When the V<sub>Mo</sub><sup>×</sup> defect (site 2 of 2) in TiTaMo<sub>4</sub> (space group Cmmm, orthorhombic) (36-atom supercell, referenced to the pure elements) is calculated with r2SCAN+SOC (remark: doubtful: it includes the strain energy of another functional's geometry), the formation energy is 3.83 eV.
When a neutral Ge vacancy (site 1 of 2) in Y2Ge (space group P31m) (27-atom cell, Y-rich) is calculated with PET-OMat-S (machine-learned potential), the formation energy is 0.98 eV.
We ran r2SCAN+D4 on the Hg<sub>Te</sub><sup>×</sup> defect (site 4 of 6) in Hg<sub>7</sub>SeTe<sub>6</sub> (space group Cm, monoclinic) (42-atom supercell, referenced to the pure elements) (remark: doubtful: it includes the strain energy of another functional's geometry) and found that its formation energy is 1.74 eV.
When the V<sub>Se</sub><sup>×</sup> defect (4-fold site) in K<sub>3</sub>BiAs<sub>6</sub>Se<sub>12</sub> (space group P-3, trigonal) (44-atom supercell, referenced to the pure elements) is calculated with PBEsol, the formation energy is 1.10 eV.